First-principles data

DFT-r2SCAN predicts that the (11-20) rhombohedral BaMgAuZn surface (space group R3m) (4.7 Å thick) has a work function Φ of 2.5 eV.
DFT-r2SCAN predicts that rhombohedral Cs₃Ag₃AsP (space group R3m) (remark: doubtful) has a conduction-band effective mass of 0.45 mₑ.
BEEF-vdW predicts that neutral H at an interstitial site in tetragonal MoPd₄ (space group I4/m) (Pd-rich case, periodic cell with 30 atoms) (remark: doubtful: it includes the strain energy of another functional's geometry) has an E_f of 0.5 eV.
r²SCAN+rVV10 predicts that Sb substituting for Bi in Pd3Bi2MnO8 (space group P-1) (1 in 4) has a density of states within about 0.4 eV of the Fermi energy of 0.157 states/eV per atom, a spin polarisation in the vicinity of the Fermi level of 20.00 %, a total spin moment per cell of 6.025 μ_B and a largest atomic spin magnetic moment of 2.804 μ_B.
DFT-PBEsol gives orthorhombic InAl₃AsP₃ (space group Pmm2) a bulk modulus of 78 GPa.
r²SCANh predicts that a N-on-O substitution in orthorhombic Hg₅O₄Cl₂ (space group Ibam) (1 of 16 replaced) has a calculated widest gap in the density of states around EF of 1.300 eV, a calculated gap between the highest occupied and lowest unoccupied levels of 1.300 eV, a total spin moment per cell of 1 μ_B and a largest atomic spin magnetic moment of 0.780 μ_B.
SCAN+rVV10 gives a nanosheet of monoclinic ordered MoS₁.₅Te₀.₅ (space group P2/m) (1 monolayer) (remark: doubtful) an ionization energy of 6.3 eV.
TM predicts that tetragonal K₂BaPtO₄ (space group I-4m2) has a density of states within about 0.4 eV of the Fermi energy of 0.918 states/eV per atom.
r²SCAN+D3(BJ)-ATM predicts that a neutral Te monovacancy in tetragonal Cs₂TeI₄ (space group I4/mmm) (supercell of 28 atoms) has a largest atomic spin magnetic moment of 0.230 μ_B.
HISS gives the (001) orthorhombic Nb₂Sn₃ surface (space group Cmce) (10.6 Å thick) a calculated Eg of 0.0 eV.
DFT-r2SCAN predicts that the (110) antifluorite rubidium oxide surface (4.7 Å thick) has an ionization energy of 2.0 eV.
DFT-HSE06 predicts that a neutral Pt monovacancy (site 2 of 4) in tetragonal Ta₂Pt₉Ag (space group P4/mmm) (relative to the pure elements, supercell of 24 atoms) (remark: doubtful: it includes the strain energy of another functional's geometry) has an E_f of 2.3 eV.
rev-vdW-DF2 gives BaSrGe3 (space group Cmcm) (remark: doubtful: it includes the strain energy of another functional's geometry) a formation energy per atom of -0.6 eV atom⁻¹.
DFT-HSE06 gives a neutral Ir monovacancy in orthorhombic HfIrGe (space group Pnma) (relative to the pure elements, supercell of 24 atoms) (remark: doubtful: it includes the strain energy of another functional's geometry) an E_f of 2.4 eV.
DFT-HSE06 predicts that a Ga-on-Mg substitution in orthorhombic Mg₂La₃Au₃Sn (space group Amm2) (1 of 8 replaced) (remark: doubtful: it includes the strain energy of another functional's geometry) has a substitutional energy of -0.2 eV.
DFT-PBEsol gives the (110) cubic CoV surface (space group Pm-3m) (12.1 Å thick) a density of states within about 0.2 eV of the Fermi energy of 1.117 states/eV per atom, a spin polarisation in the vicinity of the Fermi level of 53.06 % and a largest atomic spin magnetic moment of 1.227 μ_B.
DFT-r2SCAN predicts that Cu substituting for Pt in Pt6Pd2B (space group Fm-3m) (1 in 24) has a lattice parameter a of 8.049 Å, a mean nearest-neighbor distance dNN of the dopant site of 2.110 Å and a volume change per atom of -0.628 %.
MACE-MPA-0+D3(BJ) (machine-learned potential) gives a Pd-on-Cu substitution in stannite copper zinc germanium selenide (space group I-42m) (1 of 8 replaced) a substitutional energy of 0.5 eV.
PET-OMat-S (machine-learned potential) gives the (100) orthorhombic RbK₂I₃ surface (space group Immm) (10.0 Å thick) a surface energy σ of 0.2 J/m^2.
HSE06+D3(BJ) predicts that an As-on-S substitution in triclinic InHS (space group P-1) (1 of 8 replaced) has a calculated widest gap in the density of states around EF of 1.103 eV, a calculated gap between the highest occupied and lowest unoccupied levels of 0.635 eV, a total spin moment per cell of 1 μ_B and a largest atomic spin magnetic moment of 0.341 μ_B.
r²SCAN+rVV10 predicts that a Bi-on-Nb substitution in rock-salt niobium carbide (1 of 16 replaced) has a density of states within about 0.4 eV of the Fermi energy of 0.316 states/eV per atom.
DFT-HSE06 gives monoclinic Ca₂PtGe₂ (space group C2/m) a density of states within about 0.4 eV of the Fermi energy of 0.320 states/eV per atom.
SevenNet-0 (machine-learned potential) gives InGeO3 (space group P-31m) a C44 of 16.88 GPa, a Voigt-Reuss-Hill Poisson ratio ν_VRH of 0.339, a longitudinal sound speed in the polycrystalline material of 4.881 km/s, a polycrystalline shear wave velocity of 2.409 km/s and a Debye temperature from elastic constants of 324.1 K.
SevenNet-0 (machine-learned potential) gives La2CuNiRu2Ge4 (space group C222) a formation energy per atom of -0.7 eV atom⁻¹.